Calculated properties

RPBE//r2SCAN+rVV10 predicts that the etch step (*Si)2(*SiH)Si• + IF5(g) → (*Si)2(*SiH)SiF + IF4(g) (the dangling bond taking F from IF5) on Si(100)-2×1 with the dangling bond of every dimer atom saturated by one H (in-plane cell area of 1.18 nm²) (remark: r2SCAN+rVV10 missed its lab check on barriers; semilocal DFT tends to lower or remove radicals' barriers) has an activation energy from the adsorbed state of -0.18 eV and a ΔE‡ measured from the separated reactants of 0.03 eV.
ωB97M-V//r2SCAN+rVV10 gives the reaction O-Ni(acac)* + H2O → O-Ni(OH)* + Hacac (co-reactant's ligand exchange; following O-H* + Ni(acac)2 → O-Ni(acac)* + Hacac; the grafted Ni is bonded to one O and one OH of the surface) on alpha-cristobalite SiO2 (101) surface, single silanol coverage 4.9 /nm² (surface supercell of 1.63 nm²) (remark: r2SCAN+rVV10 missed its lab check on barriers; the saddle may be that of another motion) an activation energy from the adsorbed state of 1.79 eV, an apparent barrier referenced to separated reactants of 0.92 eV, a backward barrier from the adsorbed products of 0.25 eV and an effective energy barrier including the desorption step (largest climb from any state to any later state) of 2.53 eV.
RPBE//r2SCAN+rVV10 gives the reaction O-H* + O-AlCl2* → (O)2AlCl* + HCl (later ligand exchange; following O-H* + AlCl3 → O-AlCl2* + HCl; the grafted Al is bonded to one O and two OH of the surface) on amorphous Ta2O5 with a surface OH concentration of 4.7 per nm² (surface supercell of 1.27 nm²) (remark: r2SCAN+rVV10 missed its lab check on barriers; one patch of a glass that a learned potential made) an activation energy E_a of 0.91 eV, a backward barrier from the adsorbed products of 0.05 eV and an effective energy barrier including the desorption step (largest climb from any state to any later state) of 0.92 eV.
r2SCAN+rVV10 predicts that the etch step NF3(g) → F (on 1 Ga) + NF2 (on 1 As) (NF3 breaking its N-F bond) on clean GaAs(110) surface (in-plane cell area of 1.35 nm²) (remark: not checked against measurements) has an activation energy from the adsorbed state of 0.12 eV, a ΔE‡ measured from the separated reactants of -0.12 eV, a backward activation energy E_a,b of 1.99 eV and an overall barrier height (largest energy of any state relative to any preceding state) of 0.12 eV.
rev-vdW-DF2//r2SCAN+rVV10 predicts that the reaction SiH3(NiPr2) → SiH3* + NiPr2* (dissociative adsorption) on bare rutile TiO2(110) (1.15 nm² cell) (remark: r2SCAN+rVV10 missed its lab check on barriers; sensitive to the slab's thickness) has an activation energy from the adsorbed state of 1.02 eV, an apparent barrier referenced to separated reactants of 0.13 eV, a ΔE‡_rev of 1.54 eV and an energetic span δE, max(E_j − E_i) with state j after state i of 1.02 eV.
RPBE//r2SCAN+rVV10 predicts that the etch step *Zn + *OH + HF(g) + NH3(g) → *Zn-F + H2O(g) + NH3(g) (HF turning OH into H2O, with NH3 as the proton's relay) on hydroxylated wurtzite ZnO(0001), with 5.6 bridging OH per nm² (1.08 nm² cell) (remark: not checked against measurements; a higher saddle may lie on the way; a lower path may exist; the polar slab has an unscreened field; the saddle covers only a later part of the step) has an activation energy E_a referenced to the path's starting point of -0.04 eV and a ΔE‡ measured from the separated reactants of -1.16 eV.
r2SCAN+rVV10 predicts that the reaction OH* + H2O2 → OOH* + H2O (surface group's replacement) on hydroxyl-covered β-Ga2O3(010) surface bearing 5.8 terminal and 5.8 bridging OH groups nm⁻² (surface supercell of 1.37 nm²) (remark: not checked against measurements) has an activation energy from the adsorbed state of 0.40 eV, an apparent barrier referenced to separated reactants of -0.69 eV and a backward barrier from the adsorbed products of 0.27 eV.
r2SCAN+rVV10 gives the reaction SiH2Cl* → SiH2* + Cl* (decomposition of an adsorbed fragment; the group's Cl moves to a surface Ge atom that is three or more bonds from its site, and its Si atom bonds to a surface Ge atom that is two bonds from its site) at the two atoms of one dimer (Ge-SiH2Cl and Ge-Cl) on otherwise clean Ge (001)-2×1 surface with +1.5% in-plane lattice strain (surface supercell of 2.64 nm²) (remark: this method missed its lab check on barriers; a state with two lone dangling bonds may have a lower, spin-polarized form; may be too high, as neighbouring dimers tilt alike at a saddle) an activation energy E_a of 1.09 eV and a ΔE‡_rev of 0.76 eV.
RPBE//r2SCAN+rVV10 gives the reaction O-Al(NMe2)2* + H2O → O-Al(NMe2)(OH)* + HNMe2 (co-reactant's ligand exchange; following O-H* + Al(NMe2)3 → O-Al(NMe2)2* + HNMe2; the grafted Al is bonded to one O and one OH of the surface) on hydroxylated α-Al2O3(0001), with 15.3 bridging OH per nm² (1.37 nm² cell) (remark: r2SCAN+rVV10 missed its lab check on barriers) an E_a from an intermediate of 0.53 eV, an E(TS) − E(separated reactants) of 0.10 eV, a reverse barrier, largest rise from a minimum to a saddle of 0.66 eV and an overall E_a (max. rise from any state to a later state, incl. desorption) of 0.53 eV.
r2SCAN+rVV10 gives the etch step (*N)2SiF2 + HF(g) + H2O(g) → (*N)SiF3 + *NH + H2O(g) (HF breaking the Si-N back bond, with H2O as the proton's relay; once the site has reacted with 1 HF; the site also has a dative bond to *NH2) on β-Si3N4 (0001) slab with 6.0 surface NH2 and 6.0 surface NH per square nanometer (cell area 1.50 nm²) (remark: this method missed its lab check on barriers; a higher saddle may lie on the way; a lower path may exist) an activation energy from the adsorbed state of 1.25 eV, an energy of the TS referenced to the separated reactants of -0.19 eV and a backward barrier from the adsorbed product state of 1.00 eV.
RPBE//r2SCAN+rVV10 gives the reaction O-H* + TiCl4 → O-TiCl3* + HCl (first ligand exchange) on AlN(10-10), with one OH on each top Al and one H on each top N (0.93 nm² cell) (remark: r2SCAN+rVV10 missed its lab check on barriers; a higher saddle may lie on the way; other bonds change too) an E_a (largest rise from a local minimum to a saddle point) of 0.72 eV, an E(TS) − E(separated reactants) of 0.74 eV and a reverse barrier, largest rise from a minimum to a saddle of 0.51 eV.
HSE06-D3(BJ)//r2SCAN+rVV10 with a CCSD(T) cluster correction predicts that the reaction F* + H* → HF(g) (recombinative desorption) at two bonded surface atoms (Ge-F and Sn-H) on Ge(110) surface with its remaining dangling bonds terminated by H (surface supercell of 1.36 nm²) (remark: r2SCAN+rVV10 missed its lab check on barriers) has an activation energy E_a of 2.18 eV and a backward barrier from the adsorbed products of 1.21 eV.
r2SCAN+rVV10 gives the etch step *InF + *O + HF(g) + HF(g) → *InF-F + *O-H + HF(g) (HF splitting its H-F bond over InF and O, with a second HF as the proton's relay) on fluorinated bixbyite In2O3(111), with 3.4 bridging F per nm² (at a site with one In that starts bonded to O at 2.15, O at 2.16, O at 2.20, O at 2.25, O at 2.27 and F at 2.28 Å, 1.78 nm² cell) (remark: not checked against measurements; a barrierless path may exist; a higher saddle may lie on the way; a lower path may exist; no saddle was found) an activation energy E_a referenced to the path's starting point of 0.98 eV.
r2SCAN+rVV10 predicts that the reaction O-H* + ZnMe2 → O-ZnMe* + CH4 (first ligand exchange) on hydroxylated rutile SnO2(110), with 4.7 terminal OH and 4.7 bridging OH per nm² (1.29 nm² cell) (remark: this method missed its lab check on barriers; sensitive to the slab's thickness) has an activation energy from the adsorbed state of 0.37 eV, an apparent barrier referenced to separated reactants of -0.14 eV, a backward barrier from the adsorbed products of 1.71 eV and an effective energy barrier including the desorption step (largest climb from any state to any later state) of 0.37 eV.
RPBE//r2SCAN+rVV10 predicts that the etch step (*GeH)(*Si)2Si(OH) + H2O(g) → (*GeH)(*Si)Si(OH)2 + *SiH (H2O breaking the Si-Si back bond) on Si0.5Ge0.5(100), OH-terminated Si and H-terminated Ge in each dimer, on alternate sides of the row (one Si whose initial neighbour distances are O 1.66, Si 2.35, Si 2.37, Ge 2.47 Å, in a 1.22 nm² cell) (remark: r2SCAN+rVV10 missed its lab check on barriers; one random arrangement of the alloy) has an activation energy from the adsorbed state of 1.72 eV, an energy of the TS referenced to the separated reactants of 1.51 eV and an activation barrier in the reverse direction of 1.51 eV.
HSE06-D3(BJ)//r2SCAN+rVV10 gives the ligand transfer F* + HCOOH → HCOO* + HF, which hands HCOO to a top Ga atom (originally bonded to 5 F) on GaF3(01-12) at its fivefold site (cell area 2.01 nm²) (remark: r2SCAN+rVV10 missed its lab check on barriers; a lower path may exist) an activation energy from the adsorbed state of 1.36 eV, an energy of the TS referenced to the separated reactants of -0.42 eV, a backward barrier from the adsorbed product state of 1.88 eV and an overall activation barrier including product desorption (maximum energy increase from any state to a subsequent one) of 1.36 eV.
ωB97M-V//r2SCAN+rVV10 gives the reaction Ta(NMe2)5 → Ta(NMe2)4* + NMe2* (dissociative adsorption) on clean monoclinic HfO2(-111) (surface supercell of 1.31 nm²) (remark: r2SCAN+rVV10 missed its lab check on barriers; a higher saddle may lie on the way; a lower path may exist) an activation energy from the adsorbed state of 1.50 eV, an apparent barrier referenced to separated reactants of -1.01 eV, a ΔE‡_rev of 1.35 eV and an energetic span δE, max(E_j − E_i) with state j after state i of 1.50 eV.
HSE06-D3(BJ)//r2SCAN+rVV10 gives the reaction H2S(g) → SH* + H* (dissociative adsorption; SH goes to the Ga atom and H to the P atom) at the two atoms of one dimer (bare Ga and bare P) on clean GaP(001)-2×4 with mixed dimers (2.36 nm² cell) (remark: r2SCAN+rVV10 missed its lab check on barriers) an activation energy from the adsorbed state of 0.33 eV, an E(TS) − E(separated reactants) of -0.29 eV and a barrier ΔE‡ to the back reaction of 1.06 eV.
HSE06-D3(BJ)//r2SCAN+rVV10 gives the ligand transfer F* + B(CH3)3 → CH3* + BF(CH3)2, which hands CH3 to a top Al atom (originally bonded to 5 F) on α-AlF3(01-12) at its fivefold site (1.92 nm² cell) (remark: r2SCAN+rVV10 missed its lab check on barriers) an activation energy from the adsorbed state of 0.67 eV, an energy of the TS referenced to the separated reactants of 0.04 eV, a backward barrier from the adsorbed product state of 0.08 eV and an overall activation barrier including product desorption (maximum energy increase from any state to a subsequent one) of 1.84 eV.
rev-vdW-DF2//r2SCAN+rVV10 gives the reaction Si2H6 → SiH3* + SiH3* (dissociative adsorption) on pristine Cu(111) surface (surface supercell of 0.88 nm²) (remark: r2SCAN+rVV10 missed its lab check on barriers; the saddle may be that of another motion) an activation energy from the adsorbed state of 0.13 eV, an apparent barrier referenced to separated reactants of -0.72 eV, a ΔE‡_rev of -0.01 eV and an energetic span δE, max(E_j − E_i) with state j after state i of 0.14 eV.
r2SCAN on r2SCAN+rVV10 geometries gives the reaction Y-O + H2 → Y-H + H-O of one molecule with one Y-O bond in amorphous Y2O3 (at one 2.32 Å bond picked for a low transition state, with the attacked Y bonded to 6 O, and the leaving O to 3 Y at angles of 96° and 131° to the bond) (remark: barely checked against measurements; a learned potential made the glass; other bonds change too; probably about 0.2 eV too low, to judge by coupled cluster on molecules; the search is unsure in glasses with a metal; includes the molecule's move from another atom, where it may react more easily) a barrier height from the molecule's lowest-energy configuration adjacent to the bond of 0.09 eV.
r2SCAN+rVV10 gives the reaction Hf-O + NH3 → Hf-NH2 + H-O of one molecule with one Hf-O bond in Hf2Si2O5N2 (amorphous) (a single bond of length 2.24 Å selected for low TS energy, target Hf bound to 6 O, departing O bound to 1 Si plus 2 Hf at 98° and 142° from the bond) (remark: barely checked against measurements; a learned potential made the glass; other bonds change too; probably about 0.2 eV too low, to judge by coupled cluster on molecules; the search is unsure in glasses with a metal; includes the molecule's move from another atom, where it may react more easily) a barrier height from the molecule's lowest-energy configuration adjacent to the bond of 0.31 eV.
r2SCAN+rVV10 gives the etch step F2(g) → F (on 1 O) + F (on 2 Zn) (F2 breaking its F-F bond) on bare amorphous InGaZnO4 (1.16 nm² cell) (remark: not checked against measurements; no saddle was found; one patch of a glass that a learned potential made; the barrier from the intact adsorbed state is unknown) an activation energy E_a referenced to the path's starting point of 0.00 eV.
HSE06-D3(BJ)//r2SCAN+rVV10 gives the reaction SiH4(g) → SiH3* + H* (dissociative adsorption; SiH3 goes to the In atom and H to the N atom) at two top atoms that face each other across a trough (bare In and bare N) on clean InN(10-10) (1.61 nm² cell) (remark: r2SCAN+rVV10 missed its lab check on barriers; a lower path may exist) an activation energy from the adsorbed state of 0.45 eV, an apparent barrier referenced to separated reactants of -0.11 eV and an energetic span δE, max(E_j − E_i) with state j after state i of 0.45 eV.